Simulation summary

formula	space group	case	method	result
Ag2UCl6	P-6	-	r²SCAN+rVV10	density 5.64 g/cm³; energy above the lowest-energy combination of other phases 43 meV/atom; cohesive energy per atom 3.73 eV atom⁻¹
ScTiGe2	Amm2	-	r²SCAN	density 5.66 g/cm³; energy above the lowest-energy combination of other phases 63 meV/atom; cohesive energy per atom 4.85 eV atom⁻¹; total density of states (TDOS) at EF 0.42 per eV per atom
CaSO4	I41/amd	-	r²SCAN	calculated direct band gap 6.79 eV
Cs2AgNbSe4	I-4	-	HSE	calculated VBM–CBM gap 1.81 eV
LuIr3B2	P6/mmm	-	r²SCAN	volume per atom 13.2 Å3/atom
KYO2	R-3m	-	r²SCAN+rVV10	calculated direct band gap 4.75 eV
CrClF	Pmmn	-	r²SCAN+rVV10	formation energy per atom -1.96 eV atom⁻¹
Ni5V2O8F4	C2/m	-	HSE	calculated direct band gap 3.91 eV
monoclinic CsSnCl3	P21/c	-	r²SCAN+rVV10	net magnetization 0.00 Bohr magnetons per atom
NbV2Cl6	P-31c	-	r²SCAN+U+rVV10	formation energy per atom -1.43 eV atom⁻¹
CsLi2AsS4	I-42m	-	r²SCAN	net magnetization 0.00 Bohr magnetons per atom
ThFe2Zn2	I4/mmm	-	r²SCAN	formation energy per atom 0.03 eV atom⁻¹
Fr2CsTe2	R-3m	-	r²SCAN+rVV10	calculated VBM–CBM gap 1.38 eV
Sr2Pd2InH4	Immm	nonmagnetic calculation	r²SCAN	formation energy per atom -0.58 eV atom⁻¹
KTlHg3Se4	C2/m	-	r²SCAN+rVV10	net magnetization 0.00 Bohr magnetons per atom
K2TiBrCl5	I4mm	-	r²SCAN+rVV10	volume per atom 26.1 Å3/atom